formula & case & method & remark & stable charge state throughout the Si band gap [e] \\
\hline
an O vacancy near the interface of SiO2 on Si(110) & 0.9 Å into the amorphous SiO2 from interface 2, at a site bonded to 2 Si & r2SCAN & one site in one model; shallow levels aren't counted & 0.00 \\
H interstitial near the Si3N4–Si(001) interface & 0.2 Å into the Si from interface 2, bonded to 1 N at charge +1, bonded to 1 Si at charge -1 & TASK & one site in one model; shallow levels aren't counted; its depth differs with its charge & 1 \\
V_O near the Si4O5N2/Si(001) interface & interface 2, depth 2.7 Å into a-Si4O5N2, 2 silicon neighbors & HSE06 & one site in one model; shallow levels aren't counted & 0.00 \\
V_O near the HfO2/Si(001) interface & interface no. 2, lower (001) face of Si/amorphous HfO2, 4.2 Å from the interface into the HfO2, site coordinated by 3 Hf & HISS & one site in one model; shallow levels aren't counted; the defect moves or rebonds away from this site; a lower structure may be missing & 2 \\
O vacancy near the interface of HfO2/SiO2 on Si(001) & lower Si(001)/a-SiO2 interface (interface 4), 0.9 Å into the a-SiO2, site bonded to 2 Si & TASK & one site in one model; shallow levels aren't counted & 0.00 \\
O vacancy near the interface of Hf0.5Zr0.5O2/SiO2 on Si(001) & 0.8 Å into the amorphous SiO2 from interface 3, the second interface of SiO2 with Hf0.5Zr0.5O2, at a site bonded to 1 Hf + 1 Si + 1 Zr & HSE06 & one site in one model; shallow levels aren't counted; the defect moves or rebonds away from this site & 0.00 \\